Simulation summary

Formula  Case  Functional  Remark  Transition-state energy (relative to the separated reactants) [eV]  Activation barrier (from the adsorbed state) [eV]
a-Si₃N₄ slab terminated by NH₂ (4.3 nm⁻²) and NH (4.3 nm⁻²)  reaction [C2H3O2]* + Ru(dmpd)2 → dmpd* + [C2H3O2]Ru(dmpd) (Ru(dmpd)2 = bis(2,4-dimethylpentadienyl)ruthenium) at a full inhibitor layer of acetic acid (bound by AcOH + NH2* → C2H3O2* + NH3; 4.3 per nm²), 1.16 nm² supercell  HSE06-D3(BJ)//r2SCAN+rVV10  not checked against measurements; from a constrained structure, not a true saddle; its edge-sharing tetrahedra may be unusually reactive; one patch of a glass that a learned potential made; the slab has a lower form  5.13  5.90
a-SiO₂ (4.1 OH/nm²)  reaction O-H* + Ru(EtCp)2 → O-Ru(EtCp)* + EtCpH (Ru(EtCp)2 = bis(ethylcyclopentadienyl)ruthenium) at a full inhibitor layer of benzotriazole (bound by benzotriazole + OH* → C6H4N3* + H2O; 2.1 per nm²), 1.45 nm² supercell  ωB97M-V//r2SCAN+rVV10  not checked against measurements; an unconfirmed saddle; one patch of a glass that a learned potential made; the slab has a lower form  1.58  2.77